First-principles data

With optB86b-vdW, we obtain for a neutral Si-site vacancy (V$_{Si}$) (next to 4 Si) in GeSi$_{2}$ in P6$_{3}$/mmc, No. 194 (36-atom host supercell, Si-rich regime) (remark: doubtful: it includes the strain energy of another functional's geometry) a formation energy of 2.99 eV.
With PBEsol, we obtain for neutral interstitial Sr (Sr$_{i}$) in Sn$_{3}$Rh$_{6}$SrAs in P$\bar{6}$m2, No. 187 (33-atom supercell, referenced to the pure elements) a formation energy of 4.55 eV.
With r²SCAN+D3(BJ), we obtain for a neutral Se-site vacancy (V$_{Se}$) in AgLaOSe in P4/nmm, No. 129 (32-atom supercell, referenced to the pure elements) a formation energy of 2.56 eV.
With PBEsol, we obtain for neutral interstitial O (O$_{i}$) in Zr$_{4}$CO in Pnc2, No. 30 (24-atom supercell, referenced to the pure elements) a formation energy of -5.36 eV.
Calculations on the neutral H interstitial (H$_{i}$) in Hf$_{5}$TiC$_{5}$N in P2/m, No. 10 (24-atom supercell, referenced to the pure elements) with PBEsol yield a formation energy of 0.96 eV.
Calculations on a neutral In vacancy (site 3 of 3) in Sc2RhIn8 in P4/mmm (33-atom cell, from the pure elements) with HSE06 (remark: doubtful: it includes the strain energy of another functional's geometry) yield a formation energy of 1.18 eV.
With vdW-DF3-opt2, we obtain for a neutral P-site vacancy (V$_{P}$) (next to 4 Hf and 5 Ti) in Ti$_{3}$HfP$_{2}$ in I4mm, No. 107 (30-atom supercell, referenced to the pure elements) (remark: doubtful: it includes the strain energy of another functional's geometry) a formation energy of 5.07 eV.
With r²SCAN+D3(BJ), we obtain for a neutral Au vacancy in ScAu2Al in Fm-3m (32-atom cell, from the pure elements) a formation energy of 1.20 eV.
With r²SCAN+D3(BJ), we obtain for a neutral Te-site vacancy (V$_{Te}$) (site 3 of 3) in Pt$_{2}$Hf$_{2}$Se$_{5}$Te$_{3}$ in Pm, No. 6 (24-atom supercell, referenced to the pure elements) a formation energy of 1.80 eV.
Calculations on a neutral Ba vacancy (14-fold site) in Ba3Al5 in P63/mmc (32-atom cell, Al-rich) with PBEsol+D3(BJ) (remark: doubtful: it includes the strain energy of another functional's geometry) yield a formation energy of 2.28 eV.
With PBEsol, we obtain for a neutral O interstitial in In2GaP3 in Pmn21 (24-atom cell, from the pure elements) a formation energy of -1.54 eV.
Calculations on a neutral Mn-site vacancy (V$_{Mn}$) in MnLaGe in P4/nmm, No. 129 (24-atom supercell, referenced to the pure elements) with PET-OMat-S (machine-learned potential) yield a formation energy of 0.75 eV.
With r2SCAN, we obtain for the neutral Cu interstitial (Cu$_{i}$) in Pb$_{2}$Mg$_{2}$S$_{3}$Se in Pm, No. 6 (32-atom supercell, referenced to the pure elements) a formation energy of 1.96 eV.
Calculations on a neutral Bi-site vacancy (V$_{Bi}$) in BiSrLi in Pnma, No. 62 (24-atom supercell, referenced to the pure elements) with r2SCAN yield a formation energy of 4.08 eV.
Calculations on a neutral Ta-site vacancy (V$_{Ta}$) in Cr$_{2}$WTa in Fm$\bar{3}$m, No. 225 (32-atom supercell, referenced to the pure elements) with HSE06 (remark: doubtful: it includes the strain energy of another functional's geometry) yield a formation energy of 5.04 eV.
With PBEsol, we obtain for neutral Ga on the As site (Ga$_{As}$) (next to 4 Ga) in Ga$_{3}$BNAs$_{3}$ in P1, No. 1 (32-atom supercell, referenced to the pure elements) a formation energy of 1.31 eV.